Simulation summary

Crystal  Case  Theory  Remark  Result
free-standing Hf0.5Zr0.5O2 slab (parent phase: tetragonal P42/nmc, orientation: (112), cation layers: 8)  indexed with a = 3.6 Å, b = 3.6 Å, c = 5.2 Å, alternating Hf/Zr planes, -3% in-plane biaxial strain, unpassivated  HSE06 on r2SCAN+rVV10 geometries  not checked against measurements; the film left that phase as it relaxed, and what it became depends on the search  (E_slab − N·E_bulk)/(2A), with E_bulk at the same strain as the slab 1.370 J/m2; total energy minus that of the strain-free bulk P21/c structure 552.0 meV per cation; magnitude of the vacuum-level step across the film 0.00 eV
free-standing ZrO2 slab (parent phase: tetragonal P42/nmc, orientation: (001), cation layers: 4)  hkl in the 3.6 × 3.6 × 5.2 Å cell setting, 2 H2O/26 Å² adsorbed on each face  r2SCAN+rVV10  not checked against measurements; the film left that phase as it relaxed, and what it became depends on the search  surface excess energy per unit area relative to the parent crystal and gaseous H2O at 0 K, averaged over both sides -0.186 J/m2; relative energy ΔE taking the bulk m-phase (P21/c) and isolated H2O at 0 K as zero -14.0 meV per cation
isolated slab with 4 metal-atom layers built from bulk ferroelectric Pca21 HfO2 in the (100) orientation  polar axis ∥ c, uncapped, with in-plane lattice relaxation, areas quoted as cut  r2SCAN on r2SCAN+rVV10 geometries  not checked against measurements; the film left that phase as it relaxed, and what it became depends on the search  slab energy in excess of the bulk crystal divided by the total area of both surfaces 1.153 J/m2; ΔE_tot w.r.t. the bulk P21/c phase 516.0 meV per cation; magnitude of the vacuum-level step across the film 0.00 eV
6-cation-layer free-standing (001) slab of C2/m θ-Al2O3  indexed using lattice constants 11.8 × 2.9 × 5.6 Å, uncoated, variable-cell relaxation in plane, as-cut area basis  HSE06 on r2SCAN+rVV10 geometries  not checked against measurements; the film left that phase as it relaxed, and what it became depends on the search  slab energy in excess of the bulk crystal divided by the total area of both surfaces 1.852 J/m2; energy relative to the bulk α (corundum, R-3c) phase 374.0 meV per cation; magnitude of the vacuum-level step across the film 0.01 eV